We ran optB88-vdW//rev-vdW-DF2 on the CH3N(CH)CH2CN(CH2)CH3 adsorbate on Co(0001) (remark: the same calculation in rev-vdW-DF2 missed its lab check) and found that its energy of formation from CH4(g), NH3(g) and H2(g) is 6.48 eV.

When the aqueous species In(C2H7O7P2)(H2O)4²⁺ (octahedral, singlet, ligand bound by 2 phosphoryl O, protonated at alcohol O and phosphoryl O ×3; ligand, in any protonation state: 1-hydroxyethane-1,1-diphosphonate) is calculated with B3LYP-D4/C-PCM with 12 explicit outer waters, the dav(In–O_phosphoryl) is 2.167 angstrom, the d_avg(In–OH₂) is 2.197 angstrom, the number of solute–H···OH₂ hydrogen bonds to the outer waters is 11 and the number of hydrogen bonds accepted from outer-sphere water molecules is 4.

When the step along [011] on the Al-terminated (100) surface of ruthenium aluminide in Pm-3m, cubic (unreconstructed, one layer high, from the vicinal (6 -1 1) surface with terraces 12.6 Å wide, second lowest-energy edge termination in PBEsol at midway chemical potentials, whose least coordinated atom is Al with 4 neighbours, with 1 more Al atom per period than the crystal and its terraces would have) is calculated with r2SCAN+rVV10 on rescaled PBEsol geometries (remark: this method missed its lab check), the ledge energy per edge period with μ at the mean of its pure-element bounds is 2061 meV, the step line energy at the midpoint of the chemical potential range bounded by the pure elements is 488.9 meV/Å, the step energy per repeat unit under Ru-rich conditions (Δμ_Ru = 0 relative to elemental Ru) is 2761 meV and the step energy per repeat unit under Al-rich conditions (Δμ_Al = 0 relative to elemental Al) is 1360 meV.

When the Mo_Si defect in 3C-silicon carbide in F-43m, cubic (neutral, 2 unpaired electrons, 1e20 defects/cm³) is calculated with PBEsol (partly with r2SCAN force constants) + T-matrix and Boltzmann transport (remark: the same calculation in r2SCAN missed its lab check; leaves out scattering by the defect's spin or reorientation; may not be converged in the phonon mesh; from a small supercell, whose images affect the defect strongly), the lattice thermal conductivity κL at 300 K in the mass-only approximation for defect scattering is 213 W/m-K and the lattice thermal conductivity κL at 300 K including only the force-constant perturbation of the defect is 279 W/m-K.